Simulation summary

At the HSE06+D3(BJ) level, VF2Cl2 [P2/c] (at 3 GPa) shows a net magnetic moment μ of 0.20 μ_B/atom.

At the HISS level, NiCo2Pt [No. 123] shows an aggregate shear-wave velocity VS of 2.341 km/s and an elastic-constant Debye temperature TD of 330.4 K.

According to SevenNet-l3i5 (machine-learned potential), Mg3CdO4 [P-6m2] has an enthalpy of formation of -2.16 eV per atom.

At the DD-r2SCANH level, BaSnF6 [No. 166] shows a calculated Eg (direct) of 11.02 eV.